First-principles data

Calculations on Cd5Hg2SeTe6 (space group Imm2) with DFT (r2SCAN) yield a cell length a of 4.605 angstrom, a unit-cell parameter b of 32.18 angstrom and a c of 6.486 angstrom.
Calculations on Ta2AlScO8 (space group Imm2, orthorhombic) with DFT-PBEsol yield a cell length a of 6.597 angstrom, a unit-cell parameter b of 6.622 angstrom and a c of 6.095 angstrom.
Calculations on Mo2MnMgN4 (space group P-3m1, trigonal) with DFT-PBEsol yield a cell length a of 2.856 angstrom, a c of 10.60 angstrom, a density of 7.257 g/cm³, a mean nearest-neighbour (NN) spacing of 2.093 angstrom and a minimum atomic pair distance r_min of 2.053 angstrom.
With DFT-PBEsol, we obtain for a Sb_Se center in Au3RbSe2 (space group P-3m1, trigonal) (16.7% Sb) (remark: doubtful) a cell length a of 5.938 angstrom, a c of 5.512 angstrom and a change in average atomic volume of -0.328 %.
Calculations on Fe substituting for Ir in PdCoIr2Si8 (space group Cmmm) (1 in 4) with DFT (LDA) yield a cell length a of 7.894 angstrom, a unit-cell parameter b of 10.94 angstrom, a c of 3.896 angstrom, a mean dopant–neighbour distance over the 8 closest atoms of 2.302 angstrom and a change in average atomic volume of -2.501 %.
Calculations on a Zn_Au center in InAu2Lu (space group Fm-3m, cubic) (1 in 16) with DFT (r2SCAN) yield a cell length a of 6.855 angstrom, a mean dopant–neighbour distance over the 8 closest atoms of 2.980 angstrom and a change in average atomic volume of -0.331 %.
Measurements on AlNaSi (P4/nmm) find a = 4.122, c = 7.363 Å (anti-PbFCl type, single crystal, single-crystal XRD). Calculations on AlNaSi (space group P4/nmm, tetragonal) with DFT (r2SCAN) yield a cell length a of 4.107 angstrom and a c of 7.311 angstrom.
Calculations on an O_N center in Ti3CN2 (space group P-3m1, trigonal) (1 in 8) with DFT-PBE yield a cell length a of 3.031 angstrom, a c of 7.410 angstrom, a mean dopant–neighbour distance over the 6 closest atoms of 2.212 angstrom and a change in average atomic volume of 0.379 %.
With DFT-PBE, we obtain for ordered NbAs0.25P0.75 (space group C2, monoclinic) a cell length a of 4.776 angstrom, a unit-cell parameter b of 11.50 angstrom, a c of 4.775 angstrom and a lattice parameter β (conventional cell) of 90.43 deg.
With DFT-PBEsol, we obtain for TaVO4 (space group I4_1md, tetragonal) a cell length a of 6.638 angstrom, a c of 5.953 angstrom, a density of 7.492 g/cm³, a mean nearest-neighbour (NN) spacing of 1.972 angstrom and an average distance d_avg from V to the 6 nearest atoms of 1.996 angstrom.
With DFT-PBE, we obtain for a Sb_Ge center in SnZn2GeN4 (space group Pc, monoclinic) (1 in 4) a cell length a of 5.453 angstrom, a unit-cell parameter b of 5.772 angstrom, a c of 8.627 angstrom, a mean dopant–neighbour distance over the 4 closest atoms of 2.037 angstrom and a change in average atomic volume of 2.925 %.
With DFT-PBE, we obtain for Mg2Sr2Li2O5 (space group P-3m1, trigonal) a cell length a of 3.343 angstrom and a c of 13.70 angstrom.